Simulation summary

compound & case & method & remark & result \\
\hline
polar Pca2₁ phase of Hf0.5Zr0.5O2 with 12.5 cat.% Ga and 12.5 cat.% Ta & stress-free, one quasi-random Hf12Zr12Ga4Ta4O64 cell & r2SCAN+rVV10 & not checked against measurements; uncertain, as one strain is very soft & Hill bulk modulus 167 GPa; Hill shear modulus 94 GPa \\
adsorbate-free W(110) against non-crystalline Si3N4 with 4.3 NH2 and 4.3 NH per square nanometre & initial uptake of MoCl5 after the inhibitor aniline (100 Pa; a layer with a one-molecule gap in each cell wherever it stays), precursor at 10 Pa & transition-state theory on rev-vdW-DF2//r2SCAN+rVV10 (no better than guessing on published processes) & this method missed its lab check on sticking probabilities; first steps on ideal surfaces, not a film's selectivity; one patch of a glass that a learned potential made; the slab has a lower form; this approach missed its lab check on selectivity; uptake on Si3N4 may be too high; uptake on W(110) may be too high & log10 of the uptake rate on W(110) over that on Si3N4 (250 °C) 0.0; log10 of the uptake rate on W(110) over that on Si3N4 (400 °C) 0.5 \\
an isolated pair of neutral K and Ta atoms & lowest electronic state found, relative to the separate atoms & scalar-relativistic CCSD(T) & not checked against measurements; lacks spin-orbit coupling, which matters here & interaction energy (1.6 Å apart) 13.62 eV; interaction energy (1.8 Å apart) 6.376 eV; interaction energy (2.4 Å apart) 0.668 eV; interaction energy (2.6 Å apart) 0.034 eV; interaction energy (2.8 Å apart) -0.327 eV \\
bare RuAl(110) & surface Ru atom (bonded to 6 Al and 4 Ru, and to Br of the adsorbate; 0.1 Å above the adsorbate-free surface's top heavy atom; one of 2 alike) beside adsorbed atomic Br, coverage 1.00 per nm² & r2SCAN+rVV10 & - & shortest bond length Ru-Al 2.57 Å; longest bond length Ru-Al 2.66 Å; shortest bond length Ru-Ru 2.95 Å; longest bond length Ru-Ru 3.05 Å; bond length Ru-Br (to the adsorbate) 2.55 Å \\
gas-phase reaction Bi(OEt)3 → Bi(OH)(OEt)2 + C2H4 & - & PBE0-D3(BJ) & not checked against measurements & activation enthalpy at 298 K (one step) 245.6 kJ/mol; activation entropy at 298 K and 1 bar (one step) 5 J/(mol K) \\
t-ZrO2 (112) slab in vacuum (P42/nmc, 8 cation layers) & indexed on a 3.6 × 3.6 × 5.2 Å cell, at -1.5% biaxial strain, bare & one-shot HSE06 on r2SCAN+rVV10 orbitals and geometries & not checked against measurements & surface energy (mean of both faces, relative to the equally strained crystal) 1.5 J/m²; energy relative to the bulk monoclinic (P21/c) phase without strain 540.1 meV per cation; energy of the equally strained crystal that it was cut from relative to the bulk monoclinic (P21/c) phase without strain 107.8 meV per cation \\
gas-phase reaction BH2(NEtMe) → BH(NEtMe) + H & - & ωB97M(2)//PBE0-D3(BJ) & not checked against measurements & bond dissociation enthalpy at 298 K 445.8 kJ/mol \\
the reaction CCH2CH2C* → CCH2CHC* + H* on Ir(211) & - & optB88-vdW//rev-vdW-DF2 & the same calculation in rev-vdW-DF2 missed its lab check & activation barrier from the adsorbed reactant 1.06 eV \\
CHCHCH on Co(0001) & - & rev-vdW-DF2 & - & net Bader charge on the adsorbate -0.82 e; work function change on adsorption (one adsorbate per 0.85 nm²) -0.57 eV; highest harmonic wavenumber of the adsorbate 2987 cm-1 \\
Sn on Se's site in free-standing monolayer SnSe (puckered) & - & HSE & not checked against measurements & formation energy when neutral (from α-Sn and solid Se) 2.44 eV; formation energy when neutral (Sn-rich) 1.65 eV; formation energy when neutral (Se-rich) 3.23 eV \\
non-crystalline In–Ga–Zn oxide with [In]:[Ga]:[Zn] = 1:3:2 & O atom (bonded to 2 In and 1 Ga; 2.20 Å from the defect) at interstitial H (charge -1; as a hydroxyl; nearest metals Ga at 2.4 Å, Zn at 2.7 Å, Ga at 2.9 Å, In at 3.1 Å and In at 3.2 Å) & HSE06 on r2SCAN geometries & such values missed their lab check; a learned potential made the glass; metals trap two of the electrons, and in HSE06 such forms are almost never as stable as charge +1; includes a lasting rearrangement of the glass & quadrupole coupling C_Q of ¹⁷O 5.81 MHz \\
Si(100)-(2×1), with one H on each dimer atom & reaction Si-H* + ZrCl4 → Si-Cl* + ZrHCl3 (ligand's swap with surface hydrogen), 1.18 nm² cell & r2SCAN+rVV10 & its k-points omit Γ, so the gap may be too wide & lowest unoccupied level of the slab (after the step, with any gaseous product gone, relative to vacuum) -3.78 eV \\